At the hybrid DFT (HSE06) level, the In-S pair (In(Zn)–S(O)) in wurtzite ZnO shows an E_b (Fermi level in the middle of the gap, isolated defects minus complex) of -0.10 eV, an E_b (Fermi level at the conduction band minimum, isolated defects minus complex) of -0.10 eV and an E_b (neutral pair from neutral constituents, isolated defects minus complex) of -0.10 eV.